Calculated properties

Q: What does DFT (LDA) give for Sc3AuIn2 (P4/mmm)?
A: The DOS within ~0.2 eV of E_F is 0.972 states/eV per atom.

Task: estimate the r2SCAN+SOC result for tetragonal Sc5Sb4Te (I4/m).
Answer: DOS within ~0.2 eV of E_F 0.269 states/eV per atom

Task: estimate the MS1 result for rhombohedral Au2Pb5 (R-3m).
Answer: DOS within ~0.2 eV of E_F 0.511 states/eV per atom

Q: What does SOGGA11 give for tetragonal W5Ta4Co (P4/mmm)?
A: The DOS within ~0.2 eV of E_F is 0.719 states/eV per atom, the degree of spin polarisation around E_F is -5.57 % and the largest single-site spin moment (m_max) is 0.971 μB.

Task: estimate the r2SCAN-L result for tetragonal Zr4CuAl (P4/mmm).
Answer: DOS within ~0.2 eV of E_F 0.846 states/eV per atom

Q: What does DFT-PBEsol give for orthorhombic Ba3Sr5Mg (Imm2) ((010)-plane biaxial strain: +0.75%)?
A: The DOS within ~0.2 eV of E_F is 1.089 states/eV per atom, the E(ε) − E(0) is 0.269 meV per atom and the average in-plane normal stress (+ tensile, − compressive) is 0.125 GPa.

Q: What does DFT-PBEsol give for orthorhombic Pd4ZnAg2 (Immm) (constrained to the Pd4Ag2Hg lattice)?
A: The DOS within ~0.2 eV of E_F is 0.633 states/eV per atom.

Task: estimate the DFT-PBEsol result for tetragonal SrNiMnGe2 (I-4m2).
Answer: DOS within ~0.2 eV of E_F 0.667 states/eV per atom, degree of spin polarisation around E_F 9.64 % and largest single-site spin moment (m_max) 2.716 μB